Calculated properties

crystal & symmetry & system & experimental value & theory & remark & result \\
\hline
Ge8S2Se3Te3 & Pm & neutral Se vacancy (site 2 of 3), 32-atom cell, from the pure elements & - & PET-OMAD-S (machine-learned potential) & doubtful: it includes the strain energy of another functional's geometry & E$_f$ 2.3 eV \\
InAuSb2 & P3m1 & Hg substituting for Au, 1 in 9 & - & DFT (r2SCAN) & - & a-axis lattice constant 4.369 Å; lattice constant c 7.753 Å; average nearest-neighbor distance at the 4-coordinate dopant site 2.872 Å; volumetric strain based on volume per atom 1.072 % \\
PbCdSSe & P3m1 & (11-20) surface, 4.1 Å film & - & rVV10 & doubtful: it includes the strain energy of another functional's geometry & surface energy per unit area 0.4 J/m^2 \\
CuPdSn$_8$ & C222 & - & - & DFT (r2SCAN) & - & ΔE$_f$ 0.0 eV/atom \\
ZrNbN$_2$ & P$\bar{6}$m2 & neutral N vacancy defect (Vac$_{\mathrm{N}}$), 36-atom cell, from the pure elements & - & DFT (PBE) & - & E$_f$ 2.8 eV \\
HfNbS$_4$ & P$\bar{3}$m1 & vanadium-on-Nb substitution, 1 in 4 & - & optB86b-vdW & - & mean density of states in a window of roughly ±0.4 eV centred on E$_F$ 0.396 states/eV per atom; net spin magnetic moment per cell 0.004 μB; largest single-site spin moment (m$_{max}$) 0.003 μB \\
ScNbO4 & I41/a & (001) surface, 8.0 Å film & - & DFT (r2SCAN) & - & ionization potential 7.9 eV \\
Bi2SSeTe & R3m & atomically thin sheet, 1 layer & - & HSE06@PBE & doubtful & conduction band minimum below the vacuum level 4.4 eV \\
Sb$_2$Se$_2$Te & R$\bar{3}$m & - & - & PBEsol+D3(BJ) & - & calculated direct band gap 0.313 eV \\
MnFe & Pm$\bar{3}$m & (110)-oriented surface, 5.9 Å film & - & DFT (PBEsol) & - & surface energy per unit area 3.1 J/m^2 \\
Ge$_4$SeS$_3$ & - & sheet & - & DFT-LDA & - & mean nearest-neighbor separation 2.399 Å; distance between the outermost atomic planes 2.531 Å; a-axis lattice constant 7.547 Å; lattice parameter b 7.919 Å; mean Se–neighbor distance (5 nearest neighbors) 2.698 Å; mean S–neighbor distance (5 nearest neighbors) 2.667 Å \\
platinum silicide (PtSi) & - & (010) film, about 7 Å thick, with Co for the outermost Pt & - & DFT-LDA & doubtful & vacuum work function 4.8 eV \\
Al & Fm-3m & (001) surface, 6.1 Å film & Al (fcc, Fm-3m): mean surface energy = 1.1 J/m² & RPBE & - & surface energy per unit area 0.9 J/m^2 \\
Hf2ZrSe6 & C2/m & sheet, 1 layer & - & MACE-MPA-0+D3(BJ) (machine-learned potential) & - & energy of cleavage 0.4 J/m^2 \\
CsLiH$_4$SO$_5$ & Cm & neutral H vacancy defect (Vac$_{\mathrm{H}}$) (site 2 of 3), 24-atom cell & - & DFT (PBE) & - & net spin magnetic moment per cell 1 μB; largest single-site spin moment (m$_{max}$) 0.230 μB \\
SnSi$_3$Ge$_4$ & C2 & Sb-on-Si substitution (Sb$_{\mathrm{Si}}$) (site 3 of 3), 1 in 12 & - & optB88-vdW & doubtful: it includes the strain energy of another functional's geometry & substitution energy 0.7 eV \\
Hf3ZrO8 & I-42m & - & - & mBJ & - & calculated maximum gap around the Fermi energy 5.731 eV; calculated HOMO-LUMO energy gap ΔE$_{HL}$ 5.731 eV \\
NiAuCu$_2$In$_2$ & P3m1 & (11$\bar{2}$0)-oriented surface, 8.8 Å film & - & DFT-LDA & - & mean density of states in a window of roughly ±0.2 eV centred on E$_F$ 0.407 states/eV per atom \\
Al$_2$SeS & P6$_3$mc & sheet, 3 layers & - & PBE+D3(BJ) & - & mean nearest-neighbor separation 2.382 Å; distance between the outermost atomic planes 20.85 Å; mean interlayer distance 8.014 Å \\
Cs$_4$Sn$_3$PbCl$_{12}$ & Im$\bar{3}$m & - & - & MACE-MPA-0 (machine-learned potential) & - & bulk modulus K 23 GPa \\
cubic argentous oxide & - & (111)-oriented surface, 5.4 Å film & - & DFT-LDA & doubtful: it includes the strain energy of another functional's geometry & surface energy per unit area 0.8 J/m^2 \\
Ga$_5$Al$_3$N$_3$Sb$_5$ & P3m1 & - & - & PBE+D2 & doubtful: it includes the strain energy of another functional's geometry & ΔE$_f$ 0.1 eV/atom \\
Ag2Ti3TeP6O24 & R3 & - & - & SCAN & doubtful: it includes the strain energy of another functional's geometry & ΔE$_f$ -2.4 eV/atom \\
Ge4Si3C & P3m1 & - & - & PBE+rVV10L & - & calculated bandgap energy 0.0 eV \\